Simulation summary

crystal; space group; case; method; remark; result
inverse spinel Zn₂SnO₄; Imma, #74; p-type carriers; r²SCAN + SOC; -; "thermopower at 600 K for a doping level of 1e+18 cm⁻³ 774 uV/K; thermopower at 600 K for a doping level of 1e+19 cm⁻³ 576 uV/K; thermopower at 600 K for a doping level of 1e+20 cm⁻³ 378 uV/K; thermopower at 600 K for a doping level of 1e+21 cm⁻³ 176 uV/K"
Lu2Ta2O7; Fd-3m; -; HSE06 + SOC; -; "intrinsic conductivity per unit relaxation time (σ/τ) at room temperature 4.5 ×10¹⁸ per Ω m s; intrinsic conductivity per unit relaxation time (σ/τ) at T = 600 K 8.4 ×10¹⁸ per Ω m s; intrinsic conductivity per unit relaxation time (σ/τ) at T = 900 K 13 ×10¹⁸ per Ω m s"
La₃BeCrS₇; P6₃, #173; at 300 K; DFT-r2SCAN; -; "phonon frequency below which 50% of the heat is carried 39 1/cm; phonon frequency below which 90% of the heat is carried 151 1/cm"
Pd₂Al; Pnma, #62; at 600 K; DFT-r2SCAN; -; "third- to second-order force ratio F_3/F_2 in percent at classical thermal displacements 27; % of heat-carrying phonon scattering from 4ph processes 16; 100 × κ_C/(κ_P + κ_C) 15"
Ag₃Hg₂In₃Te₈; P-4, #81; -; HSE06 + SOC; -; "intrinsic Seebeck coefficient at room temperature -615 uV/K; intrinsic Seebeck coefficient at 600 K -299 uV/K; intrinsic Seebeck coefficient at 900 K -198 uV/K"
Rb2CO3; P21/c; electrons; r²SCAN + SOC; -; "thermopower at 600 K for a doping level of 1e+18 cm⁻³ -511 uV/K; thermopower at 600 K for a doping level of 1e+19 cm⁻³ -315 uV/K; thermopower at 600 K for a doping level of 1e+20 cm⁻³ -138 uV/K"
Nb5Ge3; I4/mcm; -; DFT-r2SCAN; -; "average Nb vibrational frequency ω_av 181 1/cm; average Ge vibrational frequency ω_av 212 1/cm"
K4CdP2; R-3m; at 300 K; r²SCAN+rVV10; -; "wavenumber below which modes carry 50% of the heat in a polycrystal with 100 nm grains 39 1/cm; wavenumber below which modes carry 90% of the heat in a polycrystal with 100 nm grains 113 1/cm"
GeTeSe; P1, #1; -; r²SCAN+rVV10 and r²SCAN; -; "frequency of the strongest IR mode 196 1/cm; maximum IR mode intensity 181 km/mol; total IR intensity 475 km/mol; highest polar LO phonon frequency 291 1/cm"
HgZn₃Se₄; Pmn2₁, #31; -; r²SCAN and r²SCAN+rVV10; -; "largest linear electro-optic coefficient 4.83 pm/V; largest product of the cubed refractive index and the Pockels coefficient 94.9 pm/V; maximum electro-optic figure of merit n³r/ε (ε along the field) 8.11 pm/V"
FeAl(BO₃)₂; R-3, #148; -; r²SCAN+U; -; "distance between the nearest boron and oxygen atoms 1.38 Å; distance between the nearest aluminum and oxygen atoms 1.92 Å; distance between the nearest iron and oxygen atoms 2.05 Å"
Ba₂HfTe₂S₂; I4/mmm, #139; at 600 K; r²SCAN+rVV10; -; "lattice contribution to the thermal conductivity parallel to a 1.8 W/m·K; lattice thermal conductivity along the b axis 1.8 W/m·K; κ_ph ∥ c 0.81 W/m·K"
rocksalt CaTe; -; -; r²SCAN + SOC; -; intrinsic conductivity per unit relaxation time (σ/τ) at T = 900 K 0.00033 ×10¹⁸ per Ω m s
In2SnTeO8; Cmmm; at 300 K; DFT-r2SCAN; -; "median free path of the heat carriers 62 nm; median group velocity v_g of the heat carriers 3.5 km s⁻¹; median lifetime of heat-carrying phonons 16 ps"
CaSi₃; I4/mmm, #139; -; DFT-r2SCAN; -; "resistivity temperature coefficient α at room temperature 0.39 % per K; ρ(77 K) 3.3 micro-ohm cm; resistivity of a 8 nm nanowire along the most favorable of the three axes at room temperature 34 micro-ohm cm; electronic mean free path λ at room temperature weighted by contribution to the current 6.8 nm; Drude relaxation time at room temperature 8.2 fs; electronic thermal conductivity LσT at room temperature (Wiedemann–Franz) 26 W/m·K"
CuAl3As2Se2; P-4m2; -; DFT-r2SCAN; -; "high-frequency relative permittivity 7.60; ε_ion 2.01; optical refractive index 2.76; birefringence δ 0.035; electronic zero-frequency reflectivity R(0) 0.219; electronic polarizability 29.2 Å³ per formula unit"
β-In(IO₃)₃; -; -; r²SCAN+rVV10; without LO-TO splitting; top zone-centre optical mode 841 1/cm
Ba4Hf3TiO12; Amm2; -; DFT-r2SCAN; -; "Ba RMS displacement per axis at 0 K 0.036 Å; Hf RMS displacement per axis at 0 K 0.026 Å; Ti RMS displacement per axis at 0 K 0.039 Å; O RMS displacement per axis at 0 K 0.060 Å"
In₂SeS₂; P-3m1, #164; p-type carriers; r²SCAN + SOC; The undoped crystal's own electrons and holes change the coefficient by 10 μV/K or more up to 10¹⁸ per cm³ at 600 K and up to 10²⁰ at 900 K, and the second set's often at heavier doping and lower temperature too. Those values, of which some even have their sign reversed, hang on the gap, and on giving electrons and holes the same relaxation time. r2SCAN usually makes a gap too narrow. HSE06 gives these bands a gap of 1.02 eV; "thermopower at 600 K for a doping level of 1e+18 cm⁻³ 421 uV/K; thermopower at 600 K for a doping level of 1e+19 cm⁻³ 563 uV/K; thermopower at 600 K for a doping level of 1e+20 cm⁻³ 371 uV/K; thermopower at 600 K for a doping level of 1e+21 cm⁻³ 183 uV/K"
Lu₂Ti₄O₁₁; C2/c, #15; -; DFT-HSE06; -; "high-frequency relative permittivity 4.59; optical refractive index 2.14; birefringence δ 0.178; electronic zero-frequency reflectivity R(0) 0.132; electronic polarizability 25.6 Å³ per formula unit"
KAuCl4; P21/c; electrons; r²SCAN + SOC; -; "thermopower at 600 K for a doping level of 1e+18 cm⁻³ -656 uV/K; thermopower at 600 K for a doping level of 1e+19 cm⁻³ -458 uV/K; thermopower at 600 K for a doping level of 1e+20 cm⁻³ -265 uV/K; thermopower at 600 K for a doping level of 1e+21 cm⁻³ -86 uV/K"
rhombohedral Al₄C₃; R-3m, #166; CB electrons; HSE06 + SOC; -; "highest power factor normalised by the relaxation time at room temperature 18 ×10¹⁰ W/(m K² s); highest power factor normalised by the relaxation time at 600 K 44 ×10¹⁰ W/(m K² s); highest power factor normalised by the relaxation time at 900 K 67 ×10¹⁰ W/(m K² s)"
Y₇Pt₃; P6₃mc, #186; -; DFT-r2SCAN; -; enthalpy of formation -0.89 eV atom⁻¹
PbBrCl; Pnma, #62; -; r²SCAN+rVV10; -; enthalpy of formation -1.28 eV atom⁻¹